Simulation summary

ScGa [Pm-3m] by DFT (r2SCAN) -> enthalpy of formation -0.63 eV atom⁻¹
CaPtSi₃ [I4mm] by DFT (r2SCAN) -> enthalpy of formation -0.68 eV atom⁻¹
LiMgO₄P [Pnma] by DFT (r2SCAN) -> enthalpy of formation -2.77 eV atom⁻¹
F₆TiZn [R-3] by DFT (r2SCAN) -> enthalpy of formation -3.29 eV atom⁻¹
CaBeSi2Sb4 [I-4] by DFT (r2SCAN) -> enthalpy of formation 0.01 eV atom⁻¹
ThOs4B4 [P42/n] by DFT (r2SCAN) -> enthalpy of formation -0.48 eV atom⁻¹
Cd₃Gd [P6₃/mmc] by DFT (r2SCAN) -> enthalpy of formation -0.30 eV atom⁻¹
elpasolite (AlF₆K₂Na) by DFT (r2SCAN) -> enthalpy of formation -3.47 eV atom⁻¹
Rb₂Te₂ [P-62m] by r²SCAN+rVV10 -> enthalpy of formation -1.00 eV atom⁻¹
Cs₂HgTe [Fm-3m] by r²SCAN+rVV10 -> enthalpy of formation -0.94 eV atom⁻¹
AlCuSe₄Zn₂ [Pmn2₁] by DFT (r2SCAN) -> enthalpy of formation -0.80 eV atom⁻¹
ordered Hf₀.₇₅Zr₀.₂₅O₂ [P1] by hybrid DFT (HSE06) -> enthalpy of formation -3.60 eV atom⁻¹
Ca₆Se₈Zr [Fm-3m] by r²SCAN+rVV10 -> enthalpy of formation -2.17 eV atom⁻¹
InPO₄·H₂O [P-1] by r²SCAN+rVV10 -> enthalpy of formation -1.91 eV atom⁻¹
BaMo₄O₁₆Sb₂ [C2/c] by r²SCAN+rVV10 -> enthalpy of formation -2.13 eV atom⁻¹
Mn₄N₃ [P4/mmm] by DFT (r2SCAN) -> enthalpy of formation -0.57 eV atom⁻¹
orthorhombic CrNdO₃ by r²SCAN+U -> enthalpy of formation -3.16 eV atom⁻¹
O₃RuY [Pnma] by DFT (r2SCAN) -> enthalpy of formation -2.44 eV atom⁻¹
BP4S3Br3 [P21/m] by r²SCAN+D4 -> enthalpy of formation -0.32 eV atom⁻¹
tau1-Al₃Fe₃Si₂ by DFT (r2SCAN) -> enthalpy of formation -0.18 eV atom⁻¹
wurtzite AlN [P6₃mc] by DFT (r2SCAN) -> enthalpy of formation -1.64 eV atom⁻¹ [experimental value: formation enthalpy -318 kJ/mol (hexagonal, 298 K)]
CaO₄W [P2/c] by DFT (r2SCAN) -> enthalpy of formation -2.84 eV atom⁻¹ [experimental value: CaO4W (scheelite, I41/a): formation enthalpy -1645.2 kJ/mol (298.15 K)]
CoSiTa [Pnma] by DFT (r2SCAN) -> enthalpy of formation -0.68 eV atom⁻¹
K₂MnO₈Pb₃ [R3m] by hybrid DFT (HSE06) -> enthalpy of formation -1.14 eV atom⁻¹